First-principles data

At the r²SCAN+rVV10 level, C6H6ClNO2S (Cc) shows an enthalpy of formation of -0.27 eV/atom. At the r²SCAN+rVV10 level, La3Cu2Te7 (Ama2) shows an enthalpy of formation of -1.20 eV/atom.